Relaxed structures from a DFT study of Ti substituting for Sc at the Σ11 (113)[1-10] symmetric tilt grain boundary in L12 Al3Sc

They can include metastable forms and reference structures, such as a clean host or a free molecule. Learned potentials proposed many of the starting structures, and made any amorphous part.

A bicrystal and its third vector (Al132Sc43Ti), relaxed in r2SCAN:
176
Lattice="11.5587 0 -0.0001 -2.8897 9.5839 0.0033 -0.0003 0.0094 27.6608" pbc="T T T"
Al 4.334 4.711 0
Al 10.113 4.712 0
Sc 1.444 4.84 0
Sc 7.224 4.839 -0.001
Al -0.009 2.577 1.354
Al 2.898 2.577 1.353
Al 5.769 2.578 1.354
Al 8.678 2.577 1.353
Al 1.445 7.409 1.386
Al 7.224 7.409 1.384
Sc -1.445 7.4 1.472
Sc 4.335 7.4 1.47
Sc 4.334 0.417 2.615
Sc 10.113 0.417 2.614
Al 1.444 0.469 2.559
Al 7.224 0.47 2.559
Al 0.01 5.194 2.554
Al 2.879 5.195 2.554
Al 5.789 5.195 2.552
Al 8.659 5.194 2.554
Sc 1.444 3.051 3.836
Al 4.334 3.054 3.809
Sc 7.224 3.052 3.836
Al 10.114 3.054 3.811
Al 0 7.847 3.852
Al 2.89 7.848 3.851
Al 5.779 7.848 3.851
Al 8.669 7.848 3.852
Sc -1.445 5.663 5.044
Sc 4.334 5.665 5.041
Al 7.224 5.667 5.05
Al 0.002 0.876 5.071
Al 2.886 0.876 5.07
Al 5.782 0.877 5.069
Al 8.666 0.876 5.07
Al 1.444 5.667 5.051
Al 0 3.493 6.307
Al 2.889 3.494 6.302
Al 5.779 3.494 6.302
Al 8.669 3.494 6.307
Al -1.445 8.274 6.314
Sc 1.445 8.281 6.305
Al 4.334 8.275 6.311
Sc 7.224 8.281 6.305
Sc 1.448 1.309 7.543
Al 4.334 1.314 7.529
Sc 7.219 1.308 7.544
Al 10.114 1.314 7.534
Al 0.001 6.093 7.539
Al 2.889 6.094 7.534
Al 5.779 6.093 7.533
Al 8.669 6.094 7.538
Al 1.445 3.922 8.792
Sc 4.334 3.929 8.785
Al 7.222 3.919 8.791
Sc 10.113 3.924 8.803
Al 0.004 8.712 8.772
Al 2.883 8.713 8.772
Al 5.783 8.711 8.772
Al 8.665 8.711 8.772
Al 0.008 1.746 9.993
Al 2.905 1.747 10.001
Al 5.763 1.747 10.001
Al 8.66 1.747 9.993
Al -1.445 6.534 10.029
Sc 1.452 6.536 10.011
Al 4.333 6.53 10.032
Sc 7.215 6.526 10.006
Sc -1.443 9.175 11.218
Sc 4.332 9.174 11.218
Al 0.022 4.389 11.281
Al 2.907 4.361 11.297
Al 5.76 4.359 11.297
Al 8.647 4.388 11.282
Al 1.446 9.147 11.292
Al 7.222 9.123 11.273
Ti 4.334 2.164 12.277
Sc 10.113 2.195 12.366
Al 1.506 2.18 12.474
Al 7.164 2.181 12.473
Al -0.003 7.023 12.481
Al 2.905 7.013 12.48
Al 5.761 7.004 12.476
Al 8.674 7.015 12.475
Al 0.041 0.034 13.824
Al 8.624 0.033 13.822
Al 2.876 0.056 13.798
Al 5.792 0.057 13.798
Sc 1.44 4.763 13.831
Al 4.333 4.833 13.795
Sc 7.228 4.766 13.832
Al -1.445 4.889 13.829
Al 1.429 2.209 15.237
Sc 4.332 2.214 15.216
Al 7.237 2.206 15.236
Al -0.011 7.026 15.179
Al 2.895 7.023 15.175
Al 5.769 7.027 15.174
Al 8.683 7.03 15.179
Sc 10.112 2.206 15.299
Al 0.004 4.416 16.382
Al 2.886 4.412 16.366
Al 5.781 4.411 16.367
Al 8.663 4.415 16.381
Al 1.444 9.144 16.357
Al 7.223 9.134 16.379
Sc -1.441 9.194 16.431
Sc 4.329 9.19 16.428
Al -1.445 6.557 17.636
Al 4.333 6.553 17.629
Al -0.001 1.759 17.675
Al 2.899 1.764 17.656
Al 5.769 1.762 17.656
Al 8.667 1.758 17.675
Sc 1.445 6.559 17.652
Sc 7.222 6.553 17.655
Al 1.445 3.939 18.864
Sc 4.334 3.946 18.863
Al 7.222 3.937 18.866
Sc 10.112 3.943 18.865
Al 0.003 8.737 18.882
Al 2.885 8.736 18.882
Al 5.78 8.732 18.885
Al 8.666 8.734 18.886
Sc 1.445 1.328 20.121
Al 4.334 1.336 20.126
Sc 7.221 1.326 20.122
Al 10.112 1.334 20.136
Al 0 6.114 20.125
Al 2.887 6.114 20.123
Al 5.779 6.112 20.124
Al 8.667 6.113 20.125
Al -1.446 8.294 21.346
Al 4.333 8.294 21.346
Al 0 3.515 21.355
Al 2.888 3.516 21.353
Al 5.779 3.514 21.354
Al 8.666 3.515 21.355
Sc 1.444 8.303 21.351
Sc 7.223 8.3 21.355
Al 0.002 0.895 22.592
Al 2.886 0.896 22.59
Al 5.781 0.895 22.591
Al 8.665 0.895 22.592
Sc -1.446 5.684 22.62
Al 1.444 5.689 22.61
Sc 4.333 5.684 22.617
Al 7.223 5.687 22.611
Sc 1.444 3.071 23.823
Al 4.333 3.073 23.85
Sc 7.222 3.071 23.824
Al 10.113 3.072 23.849
Al 0 7.867 23.808
Al 2.888 7.868 23.808
Al 5.778 7.868 23.809
Al 8.668 7.868 23.809
Sc 4.333 0.436 25.045
Sc 10.113 0.436 25.045
Al 1.443 0.489 25.102
Al 7.223 0.489 25.101
Al 0.009 5.214 25.107
Al 2.878 5.215 25.106
Al 5.788 5.214 25.106
Al 8.658 5.213 25.106
Sc -1.445 7.419 26.189
Sc 4.334 7.42 26.19
Al -0.01 2.597 26.306
Al 2.898 2.597 26.306
Al 5.768 2.597 26.306
Al 8.677 2.596 26.306
Al 1.444 7.428 26.275
Al 7.223 7.428 26.275
Al 0.031 9.581 27.661
Al 2.857 9.58 27.66
Al 5.811 9.581 27.66
Al 8.638 9.58 27.661

A bicrystal and its third vector (Al66Sc21Ti), relaxed in r2SCAN:
88
Lattice="5.7793 0 0.0001 2.8897 9.5839 0.0078 0.0004 0.0224 27.6232" pbc="T T T"
Al 4.335 4.702 0.004
Sc 7.224 4.833 0.003
Al 2.899 2.575 1.357
Al 5.768 2.574 1.357
Al 7.222 7.403 1.39
Sc 4.332 7.399 1.475
Sc 4.333 0.414 2.616
Al 1.443 0.466 2.565
Al 2.879 5.192 2.557
Al 5.787 5.192 2.557
Sc 1.443 3.048 3.839
Al 4.333 3.05 3.814
Al 2.886 7.845 3.855
Al 5.779 7.845 3.856
Sc 4.333 5.661 5.047
Al 2.885 0.875 5.074
Al 5.781 0.875 5.074
Al 7.223 5.665 5.053
Al 2.889 3.489 6.303
Al 5.777 3.489 6.303
Al 4.333 8.275 6.316
Sc 7.223 8.277 6.306
Al 4.333 1.311 7.531
Al 2.888 6.094 7.536
Al 5.779 6.094 7.537
Sc 1.443 1.308 7.551
Al 1.444 3.917 8.79
Sc 4.333 3.928 8.783
Al 2.881 8.708 8.768
Al 5.785 8.708 8.768
Al 2.895 1.753 10
Al 5.771 1.753 10.001
Al 4.334 6.529 10.024
Sc 7.223 6.524 10.01
Sc 4.334 9.18 11.207
Al 2.898 4.353 11.288
Al 5.77 4.353 11.288
Al 7.223 9.148 11.276
Ti 4.333 2.165 12.267
Al 1.443 2.188 12.479
Al 2.903 7.017 12.463
Al 5.765 7.016 12.463
Al 0.022 0.079 13.774
Al 2.866 0.078 13.774
Sc 1.445 4.783 13.817
Al 4.335 4.855 13.781
Al 1.445 2.24 15.241
Sc 4.335 2.233 15.199
Al 2.903 7.048 15.153
Al 5.769 7.047 15.153
Al 2.894 4.436 16.347
Al 5.778 4.436 16.347
Al 7.226 9.163 16.335
Sc 4.336 9.217 16.397
Al 2.898 1.785 17.633
Al 5.774 1.785 17.633
Al 4.337 6.579 17.607
Sc 7.227 6.578 17.624
Al 1.447 3.958 18.833
Sc 4.336 3.97 18.84
Al 5.784 8.758 18.85
Al 2.889 8.758 18.85
Sc 1.447 1.352 20.089
Al 4.336 1.359 20.101
Al 2.891 6.138 20.092
Al 5.783 6.138 20.092
Al 2.89 3.537 21.323
Al 5.783 3.537 21.323
Al 4.337 8.318 21.31
Sc 7.226 8.324 21.318
Al 2.888 0.919 22.557
Al 5.785 0.918 22.557
Sc 4.337 5.707 22.583
Al 7.227 5.711 22.576
Sc 1.447 3.093 23.789
Al 4.337 3.095 23.813
Al 2.89 7.889 23.773
Al 5.785 7.889 23.773
Sc 4.337 0.458 25.012
Al 1.447 0.511 25.065
Al 2.882 5.237 25.071
Al 5.793 5.237 25.071
Sc 4.339 7.443 26.155
Al 7.229 7.449 26.241
Al 2.903 2.619 26.271
Al 5.77 2.62 26.27
Al 5.812 9.587 27.625
Al 8.637 9.588 27.627
